Simulation summary

formula; symmetry; system; functional; remark; result
Cu5AlP; P4/mmm; As_P defect, on 1 of 4 sublattice sites; HSE12s; -; density of electronic states g(E) within roughly 0.4 eV on either side of the Fermi level 0.230 states/eV per atom
florenskyite (TiFeP); -; (001)-oriented surface, 13.4 Å slab; PBEsol+DMFT; -; "largest persistent d-electron local moment in the paramagnet 1.129 Bohr magnetons; largest instantaneous d-shell magnetic moment 1.977 Bohr magnetons; quasiparticle mass enhancement 1.830"
Pt2PdAu9; P4/mmm; Cu_Au defect (site 2 of 4), on 1 of 18 sublattice sites; HSE; -; density of electronic states g(E) within roughly 0.4 eV on either side of the Fermi level 0.272 states/eV per atom
NaCd7O8; P4/mmm; distant dopant pair; GGA-PBEsol; -; "density of electronic states g(E) within roughly 0.4 eV on either side of the Fermi level 0.511 states/eV per atom; defect pairing energy (negative when pairing is favourable) 0.310 eV"
WMo3S3Te5; Pm; neutral V_S defect (site 2 of 3), 24-atom supercell, referenced to the pure elements; rVV10; -; formation energy 3.33 eV
In2BiSbTe4; P2/m; -; r²SCAN; -; "a 7.803 Å; cell parameter along the b axis 4.516 Å; c lattice constant 7.906 Å"
KNaPtTe2; Cmc2_1; Sb_Te defect (7-fold site), on 1 of 12 sublattice sites; r²SCAN0; -; "calculated E_LUMO − E_HOMO 1.654 eV; net spin magnetic moment per cell 1 Bohr magnetons; maximum site-projected spin moment 0.293 Bohr magnetons"
Sc6Se5; C2/m; -; PET-OMat-S (machine-learned potential); without LO-TO splitting; ω_max(Γ) 254 cm-1
Mg3Y2Cu; P6_3/mmc; -; GGA-PBEsol; -; "second-order elastic constant C33 78.91 GPa; second-order elastic constant C44 23.35 GPa; Voigt-Reuss-Hill Poisson ratio ν_VRH 0.327; polycrystalline longitudinal elastic wave velocity vl 4.487 km s⁻¹; S-wave velocity of the polycrystalline material 2.276 km s⁻¹; ΘD (elastic) 268.7 K"
TiVCrMn; P4mm; -; GGA-PBEsol; -; minimum optical phonon frequency ω_min at the Γ point (imaginary modes negative) 168.9 cm-1
LaHf2Pd9; P4/mmm; vanadium substitutional on Hf, on 1 of 4 sublattice sites; r²SCAN; -; "a 4.042 Å; c lattice constant 12.11 Å; mean dopant-site bond length (CN = 12) 2.799 Å; relative change in volume per atom -0.975 %"
Sc2TiRh5B2; P4/mbm; -; HISS; -; density of electronic states g(E) within roughly 0.4 eV on either side of the Fermi level 0.169 states/eV per atom